Calculated properties

At the HSE06 level, the (001) surface plane of Po1 Se3 (Im3̄m) (14.7-Å-thick slab) (remark: doubtful) shows an E_vac − E_F of 5.28 eV.
According to MACE-MPA-0 (machine-learned potential), Np1 O4 Se4 Th3 (I4mm) has an atomic volume of 18.9 A^3/atom.
At the LDA level, Al1 Mn1 S4 Sc1 (Imma) shows a largest single-site spin moment (m_max) of 4.307 μ_B.
According to r2SCAN, Ag3 Au1 Y4 (P4/mmm) has a DOS near E_F (about ±0.4 eV) of 0.664 states/eV per atom.
At the PET-OMat-S (machine-learned potential) level, In1 Ir1 Nb1 (P6̄2m) shows a formation enthalpy of -0.24 eV/atom.
According to rigid-ion Morse (force field), MgZnO2 (Pna21) has an atomic volume of 11.9 A^3/atom.
According to PBEsol, a vanadium dopant on a Pd site (11-fold site) in Ge1 Pd2 (P31m) (on 1 of 18 sublattice sites) has a DOS near E_F (about ±0.4 eV) of 0.343 states/eV per atom, a spin polarisation of the electronic states near the Fermi level of 18.16 %, a M_tot per cell of 2.729 μ_B and a largest single-site spin moment (m_max) of 2.161 μ_B.
According to SOGGA, a neutral Al-on-Ga antisite (site 1 of 2) in Ga3AlN4 (I-42m) (32-atom cell, from the pure elements) has an energy of formation of -1.59 eV.
According to PBEsol, the neutral Hf_{Au} defect in Al3 Au2 Hf2 Rh1 Zr1 (Amm2) (36-atom simulation cell) has a DOS near E_F (about ±0.4 eV) of 0.588 states/eV per atom.
According to r²SCAN+D3(BJ), a two-dimensional (2D) nanosheet of Se8 Ti3 Zr1 (R3̄m) (1-layer) has a DOS near E_F (about ±0.2 eV) of 0.154 states/eV per atom.
At the r2SCAN level, the Co_{Nb} defect in Au2 Nb1 (P6/mmm) (on 1 of 9 sublattice sites) shows a DOS near E_F (about ±0.4 eV) of 0.437 states/eV per atom, a spin polarisation of the electronic states near the Fermi level of -8.89 % and a largest single-site spin moment (m_max) of 2.152 μ_B.
At the HSE06 level, the Pb_{Au} defect in Au1 In1 O4 Ra2 (P4/mmm) (on 1 of 4 sublattice sites) shows a M_tot per cell of 1 μ_B and a largest single-site spin moment (m_max) of 0.211 μ_B.